crystal & symmetry & case & theory & remark & result \\
\hline
amorphous SiO2 with 4.1×10¹⁴ OH/cm² & - & reaction O-[C3H9Si]* + HfCp(NMe2)3 → O-Hf(C5H5)(NMe2)2* + [C3H9Si]NMe2 (HfCp(NMe2)3 = (cyclopentadienyl)tris(dimethylamido)hafnium) at a full inhibitor layer of (dimethylamino)trimethylsilane (bound by SiMe3(NMe2) + H* → SiC3H9* + C2H7N; 2.8 per nm²), less one molecule per cell,, surface cell area 1.45 nm², p = 10 Pa & transition-state theory on rev-vdW-DF2//r²SCAN+rVV10 & not checked against measurements; one patch of a glass that a learned potential made; the slab has a lower form; with estimated vibrations & lg(k/s⁻¹) for the reaction starting from the adsorbed state, 250 °C -15.2 \\
one Co atom adsorbed on two epitaxial Co monolayers constrained to the in-plane lattice of their Cu(100) substrate & - & - & transition-state theory on PBEsol & not checked against measurements; the added element's arrangement is assumed; the prefactor is assumed, and may be tenfold off & adatom-surface atom exchange rate per path at 25 °C 0.099 s⁻¹; adatom-surface atom exchange rate per path at 100 °C 53 s⁻¹; adatom-surface atom exchange rate per path at 250 °C 68000 s⁻¹; adatom-surface atom exchange rate per path at 400 °C 3.6e+06 s⁻¹ \\
single-layer WSe2 with an amorphous HfO2 overlayer & - & model's 7 O atoms bonded to two Hf and one H in the amorphous HfO2 in a stack & PBEsol on HSE06+D3(BJ) geometries & atoms' shifts narrowly missed their lab check; one small model of the interface & average initial-state oxygen 1s core-level binding energy shift with respect to the mean line position within the amorphous HfO2 0.51 eV; lower end of the range of initial-state O 1s binding energy shifts from the average line inside the amorphous HfO2 0.10 eV; highest initial-state O 1s CLS from the average line in the interior of the amorphous HfO2 0.79 eV \\
hydroxylated α-Al2O3(0001), with 15.3 bridging OH per nm² & - & band of the Mo-O stretch of O bonded to Al and Mo (one mode per cell) at the reacting site before the step O-H* + O-MoF5* → (O)2MoF4* + HF (earlier: MoF6 binds at O-H and loses F as HF), 1.4 nm² cell & rev-vdW-DF2 & such values missed their lab check in r2SCAN+rVV10 & harmonic vibrational frequency 839 cm⁻¹ \\
Ni2In3 & P-3m1 & - & r²SCAN+SOC + Boltzmann transport & the same calculation in r2SCAN missed its lab check & phonon-limited electrical resistivity along a at 373 K 8.29 μΩ-cm; phonon-limited electrical resistivity along c at 373 K 12.4 μΩ-cm; ρph,avg at 373 K (average over directions) 9.31 μΩ-cm \\
α-quartz GeO2 & P3121 & Cl migration by the vacancy mechanism, path: the lowest for long-range travel along one line, on O's site, paired with a vacancy of O, charge +1 & HSE & a rival form or path lies close; not checked against measurements & volume of migration, defined as +∂Em/∂p -2.8 Å^3; strain derivative of the migration barrier for biaxial strain in the (001) plane (tensile positive) -18 meV/%; smallest signed change in migration barrier per unit tensile strain over all orientations, uniaxial stress along [100] -10 meV/%; upper limit over orientations of the slope of hopping barrier versus tensile strain, uniaxial loading along [100] 0 meV/% \\
Mo(O) Σ3 (112)/[1-10] symmetric tilt grain boundary, bcc Mo host with O at the boundary & - & replacing Mo at the most compressed boundary site, coverage of one solute atom per 0.73 nm² & r²SCAN & this method missed its lab check; the solute relaxes over 1 Å off that site & solute segregation energy, referenced to an interstitial site in bulk Mo (negative values favour segregation) 0.08 eV \\
gas-phase reaction [InH2Br]2 → 2 InH2Br & - & - & a collision-limit estimate on ωB97M(2)//PBE0-D3(BJ) & not checked against measurements & log10 of an upper bound on the high-pressure rate constant in s⁻¹ at 200 °C 4.1; log10 of an upper bound on the high-pressure rate constant in s⁻¹ at 300 °C 6.4; log10 of an upper bound on the high-pressure rate constant in s⁻¹ at 400 °C 8.1 \\
cation-codoped polar orthorhombic ZrO2 containing Sc (12.5% of cation sites) and Ta (12.5% of cation sites) & - & fully relaxed Zr24Sc4Ta4O64 supercell, one special quasi-random structure & r²SCAN+rVV10 & not checked against measurements & lattice constant a 5.245 Å; lattice constant b 5.027 Å; c-axis lattice parameter 5.056 Å \\
aqueous [Ga(C2H6O7P2)(OH)(H2O)3] & - & octahedral, singlet, ligand bound by 2 phosphoryl O, protonated at alcohol O and phosphoryl O ×2; ligand, in any protonation state: 1-hydroxyethane-1,1-diphosphonate & B3LYP-D4/C-PCM with no outer waters & - & r(O–H) for the most positive H 0.973 Å; ZPE 518.8 kJ/mol; co-ordination number of the gallium centre 6 \\
reactant complex of the gas-phase reaction MoO2Br2 + Si(OH)(NH2)3 → MoO2(OSi(NH2)3)Br + HBr & - & singlet; second reactant: a molecular model of a silanol on nitride; surface modeled: silicon nitride & ωB97X-D3(BJ) & - & H-Br bond distance (bond that forms during the reaction) 3.09 Å; Mayer bond order of the new H–Br bond made by the reaction 0.00 \\
amorphous InGaZnO_x (In/Ga/Zn molar ratio 2/1/2) & - & O atom (neighbours Zn at 2.10 Å (which has 6 O), In at 2.11 Å (6 O), In at 2.20 Å (5 O), In at 2.28 Å (6 O)), quenched structure 4, no defects, broadening of 1 eV, energy axis shifted so the ZnO peak matches experiment & LAK with a full core hole on r²SCAN geometries & such values missed their lab check; a learned potential made the glass & energy position of peak 5 of 5 in the O K-edge X-ray absorption near-edge structure 546.5 eV \\
short-circuited capacitor of tetragonal P4mm KNbO3(001) with TiC(001) electrodes & - & 17 cation planes thick, ending in NbO2, rock-salt TiC strained to fit the film, abrupt single-domain model & LDA on r²SCAN+rVV10 geometries & the same calculation in HSE06 missed its lab check; the electrode is strained by up to 8.1%; sensitive to the k-mesh; carriers spilled into the film in r2SCAN+rVV10, so barriers and fields reflect a pinned band edge, not the interface & EC − EF at the interface that the polarisation points away from -0.16 eV; Φn (P pointing toward the interface) -0.46 eV; Φp (P pointing away from the interface) 1.68 eV; Φp (P pointing toward the interface) 1.98 eV \\
Si–N bond cleavage in Si(CH3)(NH2)2-NHSiH3 (a cluster model of SiCN) by HF together with H3O⁺ in aqueous solution & - & 3 extra explicit H2O, [preassociated etchant] = 1 M, associative mechanism & ωB97M-V/SMD//B3LYP-D4 & this method missed its lab check; the change with temperature is unreliable; probably overstates the barrier, as another protonated group would leave first; another path, with a much lower barrier, may be taken instead; ωB97M-V's Si-N barriers are far below those from measured etch rates & activation free energy at 80 °C (largest rise from the reactants or any earlier minimum) 53.7 kJ/mol; log10(k_Eyring/s⁻¹) per bond at 80 °C with 1 mol/L pre-associated etchant 4.9 \\
alpha-germanium & - & hydrogen at an interstitial site, N_defect = 1e20 cm^-3, charge state +1, free-carrier scattering omitted & PBEsol (partly with r²SCAN force constants) + T-matrix and Boltzmann transport & the same calculation in r2SCAN missed its lab check on dopants that give free carriers; the host's gap nearly or wholly closes in this functional; rough, as an atom is too loosely held to be harmonic & kL (T = 300 K, boundary scattering length 20 nm) 6.55 W m-1 K-1; kL (T = 300 K, boundary scattering length 100 nm) 13.2 W m-1 K-1; kL (T = 300 K, boundary scattering length 1000 nm) 24.1 W m-1 K-1 \\
hydroxylated bixbyite In2O3(111) with 3.4 bridging OH/nm² & - & reaction OH* + aniline → NHPh* + H2O (surface group's replacement), 1.78 nm² simulation cell & r²SCAN+rVV10 & not checked against measurements; a higher saddle may lie on the way; the product isn't quite the equation's & activation barrier relative to the adsorbed state 0.81 eV; saddle-point energy relative to the separated reactants -0.85 eV; reverse reaction barrier relative to the adsorbed product state 0.03 eV; energetic span of the reaction path, desorption included (largest rise from any state to a later one) 2.06 eV \\